Formula	Symmetry	Case	Method	Result
beta-cristobalite SiO2	I-42d	+2% biaxial strain in the (001) plane	rSCAN	hole mass (harmonic mean over directions) 2.695 m_e; energy relative to the unstrained cell 0.291 meV/atom; mean in-plane stress, positive in tension 0.797 GPa
BeZnS$_{2}$	P3m1, No. 156	+3% strain applied along the [0001] axis	GGA-PBEsol	hole mass (harmonic mean over directions) 0.527 m_e; energy relative to the unstrained cell 7.541 meV/atom; uniaxial stress, positive in tension 4.944 GPa